We ran rMS-RPBEl on Br6PdTl2 [No. 225] (remark: doubtful) and found that its mh* (harmonic average over directions) is 1.685 m0.

When KLuPo2 [No. 194] is calculated with DFT-PBEsol, the mh* (harmonic average over directions) is 0.253 m0, the G_VRH is 16.28 GPa, the VRH-averaged elastic modulus E is 40.75 GPa, the elastic modulus C11 is 50.29 GPa and the elastic modulus C12 is 17.93 GPa.

When AgGeO5Ta [No. 15] is calculated with r2SCAN+D3(BJ)-ATM (remark: doubtful), the mh* (harmonic average over directions) is 4.513 m0.

When In2S2Se2Zn [No. 1] is calculated with HLE17, the mh* (harmonic average over directions) is 0.545 m0.

We ran DFT-r2SCAN on CaRb2Se4Th [No. 10] (remark: doubtful) and found that its mh* (harmonic average over directions) is 1.220 m0.

We ran DFT-PBEsol on K2TeI4 [I4/mmm] and found that its mh* (harmonic average over directions) is 2.380 m0, its G_VRH is 4.88 GPa, its VRH-averaged elastic modulus E is 12.52 GPa, its elastic modulus C11 is 26.27 GPa and its elastic modulus C12 is 5.85 GPa.

When CaGa4P4S [R3m] is calculated with r2SCAN+D3(BJ)-ATM, the mh* (harmonic average over directions) is 0.281 m0.

When AgAs2Ga3Se2 [No. 115] is calculated with r2SCAN+D3(BJ)-ATM, the mh* (harmonic average over directions) is 0.158 m0.

We ran DFT-PBEsol on FrPb2F5 [I4/mmm] and found that its mh* (harmonic average over directions) is 0.754 m0, its elastic modulus C11 is 91.30 GPa, its elastic modulus C12 is 42.80 GPa, its elastic modulus C13 is 4.80 GPa and its elastic modulus C33 is 24.10 GPa.

We ran DFT-PBEsol on Be2Cd2S3Se [No. 160] and found that its mh* (harmonic average over directions) is 0.467 m0, its G_VRH is 26.25 GPa, its VRH-averaged elastic modulus E is 69.83 GPa, its elastic modulus C11 is 98.88 GPa and its elastic modulus C12 is 44.44 GPa.

When GaLiPtZr [No. 216] is calculated with DFT (LDA), the mh* (harmonic average over directions) is 0.687 m0.

When Cs5F2H4Na [No. 65] is calculated with DFT-PBEsol, the mh* (harmonic average over directions) is 0.785 m0, the G_VRH is 6.93 GPa, the VRH-averaged elastic modulus E is 17.20 GPa, the largest normal-mode wavenumber at the simulation cell's Brillouin-zone center is 700.0 cm^-1, the polycrystalline Poisson's ratio ν (Hill average) is 0.240 and the aggregate compressional wave velocity VP is 2.337 km/s.

When GaLiS2 [No. 115] is calculated with DFT-PBEsol (remark: doubtful), the mh* (harmonic average over directions) is 0.644 m0.

When CaGeF6 [Fm-3m] is calculated with TM (remark: doubtful), the mh* (harmonic average over directions) is 4.470 m0.

When O2S2Sb4SeTe [No. 8] is calculated with r2SCAN+D3(BJ) (remark: doubtful), the mh* (harmonic average over directions) is 0.509 m0.

We ran TASK on ordered Mg0.75Zn0.25Se [No. 166] and found that its mh* (harmonic average over directions) is 0.636 m0.